Relaxed structures from a DFT study of Be on Si's site at the C core of the Lomer edge dislocation in SiC (F-43m)

They can include metastable forms and reference structures, such as a clean host or a free molecule. Learned potentials proposed many of the starting structures, and made any amorphous part.

The defect in the dipole's cell (BeC280Si279, charge +2), relaxed in r2SCAN:
560
Lattice="15.3561 -15.482 -1.5404 15.3562 15.482 1.5401 0 0 12.3218" pbc="T T T"
Si 15.276 -13.824 0.002
C 13.861 -12.653 0.001
C 16.941 -12.728 0.001
Si 15.743 -9.398 0.001
Si 18.823 -9.446 0
Si 12.739 -9.311 0.001
Si 9.734 -9.188 0
C 20.428 -8.358 0
C 14.276 -8.259 0
C 17.309 -8.307 0
C 8.19 -8.183 -0.001
C 11.274 -8.195 0
Si 6.647 -5.154 -0.001
Si 9.727 -5.153 0
Si 12.737 -5.066 0
Si 15.732 -4.988 0
Si 18.817 -4.956 0
Si 21.964 -4.891 0
Si 25.122 -4.892 0.001
C 8.187 -4.171 0
C 5.174 -4.053 0
C 11.199 -4.052 -0.001
C 14.166 -3.9 -0.001
C 17.215 -3.859 -0.001
C 20.337 -3.798 -0.001
C 26.747 -3.799 0.003
C 23.541 -3.703 0.001
Si 7.032 -1.035 0
Si 9.337 -1.035 0
Si 4.171 -0.673 0.001
Si 12.196 -0.672 0
Si 1.114 -0.581 0.002
Si 15.251 -0.58 -0.001
Si 18.355 -0.521 -0.001
Si 28.715 -0.516 0.005
Si 21.52 -0.403 0.005
Si 25.538 -0.389 0.023
C 15.049 -14.907 1.542
Si 14.06 -11.563 1.543
Si 17.113 -11.634 1.541
C 18.751 -10.565 1.54
C 15.654 -10.492 1.54
C 12.678 -10.358 1.547
Si 8.188 -7.171 1.541
Si 11.276 -7.176 1.542
Si 14.289 -7.192 1.541
Si 17.323 -7.196 1.54
Si 20.432 -7.211 1.541
Si 23.543 -7.216 1.541
C 6.64 -6.169 1.54
C 9.736 -6.168 1.54
C 12.781 -6.111 1.541
C 15.788 -6.08 1.54
C 18.865 -6.079 1.54
C 21.987 -6.043 1.541
Si 8.186 -3.168 1.54
Si 5.246 -3.012 1.54
Si 11.125 -3.011 1.54
Si 14.041 -2.817 1.54
Si 17.095 -2.761 1.54
Si 20.248 -2.683 1.542
Si 26.832 -2.681 1.545
Si 23.542 -2.557 1.542
C 6.768 -2.044 1.54
C 9.604 -2.043 1.54
C 3.924 -1.754 1.541
C 12.446 -1.751 1.54
C 15.467 -1.666 1.539
C 18.561 -1.613 1.539
C 28.518 -1.613 1.543
C 21.767 -1.495 1.543
C 25.308 -1.497 1.548
Si 6.227 1.438 1.54
Si 10.139 1.44 1.54
Si 3.031 1.598 1.541
Si 13.334 1.6 1.54
Si 16.439 1.66 1.539
Si 19.485 1.745 1.537
Si 27.553 1.751 1.545
Si 22.373 2.074 1.536
C 8.187 2.41 1.54
C 4.767 2.654 1.541
C 11.602 2.654 1.54
C 14.782 2.753 1.539
C 17.857 2.822 1.538
C 20.788 3.024 1.523
C 23.635 3.336 1.532
Si 6.62 5.94 1.541
Si 9.754 5.941 1.541
Si 12.907 6.035 1.54
Si 15.99 6.081 1.539
Si 19.001 6.162 1.537
Si 22.011 6.284 1.537
C 8.187 7.104 1.541
C 11.302 7.123 1.541
C 14.424 7.172 1.541
C 17.462 7.214 1.539
C 20.467 7.277 1.538
Si 18.994 10.413 1.54
Si 12.912 10.526 1.542
Si 15.998 10.492 1.541
C 14.513 11.621 1.542
C 17.564 11.578 1.541
C 26.329 3.1 1.551
Be 24.905 2.16 1.814
Si 15.307 -13.821 3.082
C 13.906 -12.654 3.082
C 16.959 -12.727 3.082
Si 15.744 -9.397 3.081
Si 18.824 -9.446 3.081
Si 12.74 -9.308 3.086
Si 9.733 -9.186 3.088
C 20.429 -8.358 3.081
C 14.277 -8.258 3.083
C 17.31 -8.307 3.081
C 8.188 -8.182 3.083
C 11.274 -8.194 3.085
Si 6.646 -5.153 3.08
Si 9.727 -5.153 3.081
Si 12.737 -5.066 3.081
Si 15.732 -4.988 3.081
Si 18.818 -4.955 3.081
Si 21.965 -4.891 3.082
Si 25.121 -4.891 3.082
C 8.187 -4.171 3.08
C 5.174 -4.053 3.08
C 11.199 -4.051 3.08
C 14.166 -3.9 3.08
C 17.216 -3.859 3.08
C 20.338 -3.798 3.082
C 26.747 -3.799 3.084
C 23.542 -3.703 3.083
Si 7.033 -1.036 3.08
Si 9.337 -1.035 3.08
Si 4.172 -0.673 3.081
Si 12.196 -0.671 3.08
Si 1.116 -0.581 3.081
Si 15.252 -0.58 3.079
Si 18.358 -0.519 3.079
Si 28.719 -0.516 3.082
Si 21.539 -0.387 3.082
Si 25.531 -0.373 3.08
C 5.893 0.38 3.081
C 10.477 0.381 3.08
C 2.788 0.517 3.082
C 13.581 0.518 3.08
C 16.675 0.576 3.079
C 19.778 0.665 3.079
C 27.297 0.666 3.086
C 22.769 1.018 3.069
C 24.314 1.017 3.081
Si 8.186 3.577 3.081
Si 4.901 3.76 3.081
Si 11.471 3.76 3.08
Si 14.616 3.847 3.08
Si 17.672 3.912 3.078
Si 20.633 4.094 3.068
Si 26.479 4.121 3.083
Si 23.574 4.3 3.078
C 6.593 4.779 3.081
C 9.781 4.779 3.081
C 12.979 4.916 3.08
C 16.081 4.986 3.079
C 19.075 5.098 3.072
C 22.03 5.27 3.073
C 25.083 5.3 3.09
Si 11.298 8.271 3.082
Si 14.409 8.284 3.081
Si 17.445 8.285 3.079
Si 20.459 8.301 3.078
C 9.743 9.439 3.082
C 12.866 9.401 3.082
C 15.945 9.398 3.081
C 18.953 9.365 3.079
Si 14.63 12.722 3.082
Si 17.686 12.663 3.081
C 16.259 13.814 3.082
C 15.059 -14.906 4.622
Si 14.07 -11.564 4.622
Si 17.119 -11.633 4.622
C 18.755 -10.564 4.621
C 15.659 -10.491 4.621
C 12.675 -10.371 4.623
Si 8.187 -7.17 4.622
Si 11.276 -7.174 4.624
Si 14.289 -7.191 4.623
Si 17.323 -7.195 4.621
Si 20.433 -7.21 4.621
Si 23.543 -7.216 4.622
C 6.639 -6.169 4.62
C 9.735 -6.167 4.621
C 12.781 -6.11 4.622
C 15.788 -6.079 4.621
C 18.865 -6.079 4.621
C 21.987 -6.042 4.622
Si 8.186 -3.168 4.62
Si 5.246 -3.012 4.62
Si 11.125 -3.01 4.62
Si 14.041 -2.817 4.62
Si 17.096 -2.759 4.62
Si 20.253 -2.677 4.621
Si 26.832 -2.677 4.624
Si 23.547 -2.551 4.623
C 6.768 -2.044 4.62
C 9.604 -2.043 4.62
C 3.925 -1.754 4.621
C 12.446 -1.751 4.62
C 15.467 -1.665 4.619
C 18.562 -1.612 4.619
C 28.521 -1.612 4.622
C 21.772 -1.489 4.622
C 25.314 -1.493 4.624
Si 6.232 1.439 4.621
Si 10.137 1.44 4.62
Si 3.043 1.599 4.622
Si 13.327 1.6 4.62
Si 16.421 1.661 4.62
Si 19.443 1.752 4.618
Si 27.643 1.756 4.622
Si 22.259 2.097 4.608
Si 24.838 2.097 4.601
C 8.187 2.409 4.621
C 4.774 2.654 4.621
C 11.598 2.654 4.62
C 14.77 2.754 4.62
C 17.826 2.825 4.619
C 20.709 3.043 4.611
C 26.385 3.054 4.62
C 23.548 3.326 4.614
Si 6.62 5.941 4.621
Si 9.754 5.941 4.621
Si 12.907 6.035 4.621
Si 15.988 6.081 4.619
Si 19 6.16 4.614
Si 22.01 6.281 4.618
C 8.187 7.105 4.622
C 11.302 7.123 4.621
C 14.423 7.172 4.62
C 17.461 7.213 4.617
C 20.466 7.275 4.616
Si 18.994 10.413 4.62
Si 12.912 10.526 4.623
Si 15.998 10.492 4.621
C 14.513 11.621 4.622
C 17.564 11.578 4.621
C 22.746 1.052 6.149
Si 15.31 -13.821 6.163
C 13.908 -12.654 6.163
C 16.961 -12.727 6.162
Si 15.745 -9.398 6.162
Si 18.824 -9.446 6.162
Si 12.738 -9.314 6.163
Si 9.731 -9.196 6.16
C 20.429 -8.358 6.162
C 14.275 -8.262 6.162
C 17.31 -8.307 6.162
C 8.188 -8.187 6.159
C 11.271 -8.2 6.161
Si 6.645 -5.153 6.16
Si 9.726 -5.151 6.16
Si 12.738 -5.064 6.161
Si 15.733 -4.987 6.161
Si 18.819 -4.954 6.161
Si 21.965 -4.889 6.162
Si 25.122 -4.89 6.163
C 8.186 -4.17 6.16
C 5.173 -4.053 6.16
C 11.199 -4.051 6.16
C 14.167 -3.899 6.16
C 17.216 -3.858 6.16
C 20.339 -3.796 6.162
C 26.747 -3.798 6.164
C 23.543 -3.701 6.163
Si 7.033 -1.036 6.161
Si 9.337 -1.036 6.16
Si 4.175 -0.674 6.161
Si 12.195 -0.672 6.16
Si 1.122 -0.582 6.162
Si 15.249 -0.58 6.16
Si 18.356 -0.518 6.159
Si 28.729 -0.518 6.163
Si 21.546 -0.377 6.158
Si 25.541 -0.378 6.16
C 5.895 0.38 6.161
C 10.476 0.382 6.161
C 2.793 0.517 6.162
C 13.578 0.518 6.16
C 16.669 0.577 6.16
C 19.769 0.67 6.159
C 27.317 0.672 6.163
C 24.342 1.05 6.159
Si 8.186 3.577 6.161
Si 4.904 3.76 6.162
Si 11.468 3.76 6.161
Si 14.61 3.848 6.16
Si 17.66 3.915 6.159
Si 20.611 4.104 6.153
Si 26.479 4.107 6.162
Si 23.548 4.296 6.156
C 6.594 4.779 6.162
C 9.779 4.779 6.161
C 12.975 4.917 6.161
C 16.072 4.988 6.16
C 19.059 5.106 6.156
C 22.017 5.271 6.157
C 25.075 5.276 6.161
Si 11.297 8.271 6.162
Si 14.408 8.285 6.161
Si 17.444 8.285 6.158
Si 20.458 8.3 6.158
C 9.743 9.439 6.163
C 12.865 9.401 6.162
C 15.944 9.398 6.16
C 18.953 9.365 6.159
Si 14.632 12.722 6.162
Si 17.687 12.663 6.161
C 16.261 13.814 6.162
C 15.057 -14.907 7.703
Si 14.069 -11.565 7.703
Si 17.118 -11.633 7.702
C 18.754 -10.564 7.702
C 15.658 -10.492 7.703
C 12.675 -10.371 7.704
Si 8.187 -7.17 7.698
Si 11.276 -7.175 7.699
Si 14.288 -7.192 7.701
Si 17.323 -7.195 7.701
Si 20.433 -7.21 7.702
Si 23.543 -7.216 7.702
C 6.639 -6.169 7.699
C 9.735 -6.167 7.699
C 12.781 -6.11 7.699
C 15.788 -6.08 7.701
C 18.865 -6.079 7.701
C 21.987 -6.042 7.702
Si 8.186 -3.168 7.701
Si 5.246 -3.012 7.701
Si 11.125 -3.011 7.701
Si 14.041 -2.817 7.701
Si 17.096 -2.759 7.7
Si 20.253 -2.675 7.7
Si 26.833 -2.675 7.704
Si 23.543 -2.55 7.703
C 6.768 -2.044 7.701
C 9.604 -2.043 7.701
C 3.925 -1.754 7.702
C 12.446 -1.751 7.701
C 15.466 -1.666 7.7
C 18.561 -1.612 7.7
C 28.523 -1.613 7.704
C 21.771 -1.483 7.701
C 25.313 -1.485 7.705
Si 6.233 1.438 7.701
Si 10.136 1.44 7.701
Si 3.045 1.599 7.702
Si 13.325 1.6 7.7
Si 16.417 1.661 7.699
Si 19.438 1.755 7.697
Si 27.647 1.755 7.704
Si 22.253 2.098 7.689
Si 24.836 2.103 7.7
C 8.187 2.408 7.702
C 4.775 2.654 7.702
C 11.597 2.654 7.701
C 14.767 2.755 7.701
C 17.821 2.827 7.699
C 20.702 3.048 7.695
C 26.385 3.051 7.706
C 23.544 3.327 7.699
Si 6.62 5.941 7.702
Si 9.753 5.941 7.702
Si 12.905 6.036 7.701
Si 15.985 6.083 7.7
Si 18.993 6.165 7.697
Si 22.003 6.283 7.697
C 8.187 7.105 7.702
C 11.301 7.124 7.702
C 14.42 7.173 7.702
C 17.456 7.216 7.699
C 20.462 7.278 7.698
Si 18.994 10.412 7.7
Si 12.911 10.527 7.703
Si 15.998 10.492 7.701
C 14.514 11.621 7.702
C 17.564 11.577 7.701
Si 15.304 -13.821 9.243
C 13.902 -12.656 9.244
C 16.957 -12.728 9.243
Si 15.743 -9.398 9.242
Si 18.823 -9.446 9.242
Si 12.738 -9.311 9.242
Si 9.733 -9.186 9.234
C 20.428 -8.359 9.242
C 14.276 -8.26 9.241
C 17.309 -8.307 9.242
C 8.188 -8.183 9.237
C 11.274 -8.194 9.237
Si 6.646 -5.154 9.24
Si 9.727 -5.153 9.24
Si 12.737 -5.066 9.24
Si 15.732 -4.988 9.241
Si 18.818 -4.955 9.241
Si 21.964 -4.89 9.241
Si 25.121 -4.89 9.243
C 8.186 -4.171 9.241
C 5.174 -4.054 9.241
C 11.199 -4.052 9.24
C 14.166 -3.9 9.241
C 17.215 -3.859 9.24
C 20.338 -3.796 9.24
C 26.747 -3.797 9.243
C 23.542 -3.701 9.242
Si 7.033 -1.036 9.241
Si 9.337 -1.036 9.241
Si 4.174 -0.674 9.242
Si 12.195 -0.672 9.241
Si 1.121 -0.582 9.243
Si 15.249 -0.581 9.24
Si 18.354 -0.519 9.239
Si 28.727 -0.518 9.244
Si 21.54 -0.377 9.242
Si 25.539 -0.378 9.249
C 5.894 0.38 9.242
C 10.476 0.381 9.241
C 2.792 0.517 9.242
C 13.578 0.518 9.241
C 16.669 0.576 9.24
C 19.767 0.67 9.239
C 27.312 0.671 9.246
C 22.744 1.049 9.232
C 24.325 1.042 9.245
Si 8.186 3.577 9.242
Si 4.903 3.76 9.242
Si 11.468 3.76 9.242
Si 14.609 3.849 9.241
Si 17.658 3.916 9.239
Si 20.607 4.108 9.232
Si 26.479 4.109 9.246
Si 23.545 4.304 9.235
C 6.593 4.779 9.242
C 9.779 4.779 9.242
C 12.974 4.917 9.242
C 16.072 4.989 9.241
C 19.056 5.109 9.238
C 22.014 5.274 9.238
C 25.075 5.278 9.24
Si 11.297 8.271 9.243
Si 14.408 8.285 9.242
Si 17.444 8.285 9.241
Si 20.458 8.3 9.239
C 9.743 9.439 9.243
C 12.865 9.402 9.243
C 15.944 9.398 9.242
C 18.952 9.365 9.241
Si 14.633 12.721 9.243
Si 17.687 12.662 9.242
C 16.262 13.813 9.243
C 15.045 -14.907 10.784
Si 14.058 -11.564 10.783
Si 17.112 -11.634 10.783
C 18.751 -10.565 10.783
C 15.652 -10.492 10.783
C 12.671 -10.363 10.78
Si 8.188 -7.171 10.779
Si 11.276 -7.176 10.78
Si 14.289 -7.192 10.781
Si 17.323 -7.195 10.782
Si 20.432 -7.211 10.782
Si 23.543 -7.216 10.782
C 6.64 -6.169 10.78
C 9.736 -6.168 10.78
C 12.781 -6.111 10.781
C 15.788 -6.08 10.781
C 18.865 -6.079 10.781
C 21.986 -6.043 10.782
Si 8.186 -3.168 10.781
Si 5.246 -3.012 10.782
Si 11.125 -3.011 10.781
Si 14.04 -2.817 10.781
Si 17.094 -2.76 10.781
Si 20.248 -2.68 10.78
Si 26.836 -2.681 10.786
Si 23.542 -2.555 10.782
C 6.768 -2.044 10.782
C 9.604 -2.043 10.781
C 3.924 -1.754 10.782
C 12.446 -1.751 10.781
C 15.466 -1.666 10.781
C 18.56 -1.613 10.78
C 28.52 -1.612 10.786
C 21.767 -1.49 10.779
C 25.312 -1.494 10.783
Si 6.231 1.438 10.782
Si 10.136 1.44 10.782
Si 3.042 1.599 10.783
Si 13.326 1.6 10.781
Si 16.419 1.661 10.78
Si 19.439 1.752 10.777
Si 27.638 1.754 10.786
Si 22.247 2.116 10.761
Si 24.833 2.121 10.799
C 8.187 2.409 10.782
C 4.772 2.654 10.782
C 11.598 2.654 10.782
C 14.769 2.754 10.781
C 17.824 2.825 10.78
C 20.699 3.051 10.775
C 26.384 3.055 10.793
C 23.54 3.336 10.78
Si 6.62 5.94 10.782
Si 9.753 5.941 10.782
Si 12.906 6.035 10.782
Si 15.988 6.082 10.782
Si 18.998 6.163 10.78
Si 22.008 6.283 10.778
C 8.187 7.105 10.783
C 11.301 7.123 10.783
C 14.422 7.172 10.783
C 17.459 7.214 10.782
C 20.465 7.276 10.781
Si 18.994 10.413 10.781
Si 12.912 10.527 10.783
Si 15.998 10.492 10.783
C 14.514 11.621 10.784
C 17.564 11.578 10.783
C 24.24 0.935 12.171
C 5.892 0.38 12.322
C 10.477 0.381 12.322
C 2.787 0.517 12.323
C 13.581 0.518 12.321
C 16.674 0.576 12.32
C 19.778 0.662 12.318
C 27.285 0.665 12.326
C 22.78 0.992 12.261
Si 8.186 3.577 12.322
Si 4.9 3.76 12.323
Si 11.47 3.76 12.322
Si 14.615 3.847 12.321
Si 17.671 3.913 12.32
Si 20.628 4.101 12.318
Si 26.472 4.113 12.34
Si 23.573 4.301 12.322
C 6.592 4.779 12.323
C 9.78 4.779 12.322
C 12.978 4.916 12.322
C 16.08 4.986 12.322
C 19.071 5.102 12.322
C 22.029 5.272 12.322
C 25.082 5.299 12.314
Si 11.298 8.271 12.323
Si 14.408 8.285 12.323
Si 17.445 8.285 12.322
Si 20.459 8.301 12.32
C 9.743 9.439 12.323
C 12.866 9.401 12.323
C 15.944 9.398 12.323
C 18.953 9.366 12.322
Si 14.632 12.722 12.325
Si 17.686 12.663 12.323
C 16.26 13.814 12.324
